Calculated properties

Compound; Symmetry; Case; Theory; Remark; Result
gallium(III) nitride; -; interstitial tantalum, net spin 1 μB at charge +2 and 0 μB at charge +1, in a metastable form at charge +1; DD-r2SCAN; "the same atoms are lower as another defect; a lower electronic state was found; such values missed their lab check"; "vertical optical transition energy for electron ionization at q = +1 0.88 eV; classical (Franck-Condon) emission energy for radiative hole capture at charge +1 2.82 eV"
α-aluminium oxide; -; tantalum substitutional on aluminum, net spin 1 μB at charge -3 and 0 μB at charge -4, in a metastable form at charge -4; DD-r2SCAN; "one charge is never the lowest (negative U); such values missed their lab check"; "vertical optical transition energy for electron ionization at q = -4 2.08 eV; classical (Franck-Condon) emission energy for radiative hole capture at charge -4 8.07 eV"
cubic Y2O3; Ia-3; vanadium (V, which isn't a vacancy) on Y's site, on the Y site with 6 O neighbours at a mean 2.28 Å, net spin 1 μB at charge +3 and 0 μB at charge +2; HSE; "the host also self-traps holes; such energies were too low in their lab check"; vertical photoionization energy for hole emission from charge state +3 1.64 eV
rutile (titania); -; gold substitutional on titanium, net spin 1 μB at charge 0 and 0 μB at charge -1, in a metastable form at charge 0 and -1; r²SCAN; "one charge is never the lowest (negative U); depends on the cell's size; the host also self-traps holes; a lower state was found; such energies were too low in their lab check"; vertical photoionization energy for hole emission from charge state 0 1.80 eV